First-principles data

Task: estimate the r2SCAN+rVV10 result for PtSeTe/MoSSe bilayer.
Answer: Eb 15.9 meV/Å^2, interlayer distance 3.70 Å and interfacial dipole step ΔV -0.0505 eV

Q: What does r2SCAN+rVV10 give for PtSeS on PdSe2?
A: The Eb is 15.8 meV/Å^2, the interlayer distance is 3.16 Å and the interfacial dipole step ΔV is 0.200 eV.

Task: estimate the r2SCAN+rVV10 result for WSe₂/Mo₀.₅W₀.₅Te₂ bilayer.
Answer: Eb 17.4 meV/Å^2, interlayer distance 3.73 Å and interfacial dipole step ΔV 0.0479 eV

Q: What does r2SCAN+rVV10 give for MoO₃/MoSi₂N₄ bilayer (remark: unreliable, as it has next to no gap)?
A: The Eb is 15.6 meV/Å^2 and the interlayer distance is 2.89 Å.

Q: What does r2SCAN+rVV10 give for BiBrTe/MoSi₂N₄ bilayer?
A: The Eb is 14.6 meV/Å^2, the interlayer distance is 3.55 Å and the interfacial dipole step ΔV is 0.115 eV.

Task: estimate the r2SCAN+rVV10 result for MoTeS/PdS₂ bilayer.
Answer: Eb 16.9 meV/Å^2, interlayer distance 3.20 Å and interfacial dipole step ΔV 0.123 eV

Q: What does r2SCAN+rVV10 give for ZrSSe/MoS₂ bilayer?
A: The Eb is 15.7 meV/Å^2, the interlayer distance is 3.40 Å and the interfacial dipole step ΔV is -0.00465 eV.

Q: What does r2SCAN+rVV10 give for Mo₀.₇₅W₀.₂₅Se₂/PtTeSe bilayer?
A: The Eb is 16.1 meV/Å^2, the interlayer distance is 3.44 Å and the interfacial dipole step ΔV is -0.0907 eV.

Task: estimate the r2SCAN+rVV10 result for HfSeS/PtSeTe bilayer (remark: unreliable, as it has next to no gap).
Answer: Eb 14.3 meV/Å^2, interlayer distance 3.56 Å and interfacial dipole step ΔV 0.134 eV

Q: What does r2SCAN+rVV10 give for MoSTe/PdSe₂ bilayer?
A: The Eb is 16.4 meV/Å^2, the interlayer distance is 3.53 Å and the interfacial dipole step ΔV is -0.152 eV.

Task: estimate the r2SCAN+rVV10 result for GaS/SnS₂ bilayer.
Answer: Eb 12.5 meV/Å^2, interlayer distance 3.48 Å and interfacial dipole step ΔV -0.0173 eV

Q: What does r2SCAN+rVV10 give for PtS₂/MoSSe bilayer?
A: The Eb is 16.3 meV/Å^2, the interlayer distance is 3.43 Å and the interfacial dipole step ΔV is 0.0982 eV.

Q: What does r2SCAN+rVV10 give for MoO₃/SnS₂ bilayer?
A: The Eb is 8.59 meV/Å^2, the interlayer distance is 3.04 Å and the interfacial dipole step ΔV is -0.0859 eV.